compound; case; functional; minimum bond length from adsorbed-species nickel to surface silicon [angstrom]; r_max(C–C), adsorbate-internal bonds [angstrom]; longest Ni-N bond length in the adsorbate [angstrom]; longest C-N bond length in the adsorbate [angstrom]
Ni(iPr-dad)2 adsorbed on Ni/Si-terminated NiSi(111) precovered with 2.6 Si per nm²; 1.54 nm² cell, iPr-dad: 1,4-diisopropyl-1,4-diazabutadiene; rev-vdW-DF2; 2.39; 1.53; 1.99; 1.49